Simulation summary

At the transition-state theory on CCSD(T)//PBE0-D3(BJ) level, the gas-phase reaction SiHCl3 + HF → SiHFCl2 + HCl (remark: not checked against measurements; the barrier from the reactants' complex may be much higher) shows a decadic logarithm of the rate per molecule (s⁻¹) at T = 200 °C with 100 Pa of the co-reactant of -10.2, a decadic logarithm of the rate per molecule (s⁻¹) at T = 300 °C with 100 Pa of the co-reactant of -7.9 and a decadic logarithm of the rate per molecule (s⁻¹) at T = 400 °C with 100 Pa of the co-reactant of -6.2.

According to transition-state theory on r2SCAN-D4//PBE0-D3(BJ), the gas-phase reaction Si(nPr)Cl3 + NH3 → SiCl3(NH2) + C3H8 (remark: not checked against measurements; the barrier from the reactants' complex may be much higher) has a decadic logarithm of the rate per molecule (s⁻¹) at T = 200 °C with 100 Pa of the co-reactant of -19.1, a decadic logarithm of the rate per molecule (s⁻¹) at T = 300 °C with 100 Pa of the co-reactant of -15.4 and a decadic logarithm of the rate per molecule (s⁻¹) at T = 400 °C with 100 Pa of the co-reactant of -12.7.